Calculated properties

When neutral nitrogen on the germanium site (NGe) in Ti<sub>5</sub>Ge<sub>3</sub>N in P6<sub>3</sub>/mcm, no. 193 (cell size N<sub>atoms</sub> = 36) is calculated with r2SCAN meta-GGA, the average displacement of first-nearest-neighbor atoms away from the defect site is -0.063 Å and the maximum host-atom displacement is 0.338 Å.

We ran r2SCAN meta-GGA on a neutral vacant lanthanum site (VLa) (next to 4 Ga and 4 Zn) in La<sub>3</sub>Zn<sub>2</sub>Ga in Cmmm, no. 65 (cell size N<sub>atoms</sub> = 24) and found that its average displacement of first-nearest-neighbor atoms away from the defect site is 0.659 Å and its maximum host-atom displacement is 1.099 Å.

When neutral arsenic on the phosphorus site (AsP) in ordered InP<sub>0.5</sub>As<sub>0.25</sub>Sb<sub>0.25</sub> in P-4m2, no. 115 (cell size N<sub>atoms</sub> = 32) is calculated with HSE06 hybrid DFT, the average displacement of first-nearest-neighbor atoms away from the defect site is 0.060 Å and the maximum host-atom displacement is 0.066 Å.

We ran r2SCAN meta-GGA on a neutral Zn vacancy (site 6 of 7) in MgZn7S7Te in P1 (32-atom cell) and found that its average displacement of first-nearest-neighbor atoms away from the defect site is 0.087 Å and its maximum host-atom displacement is 0.256 Å.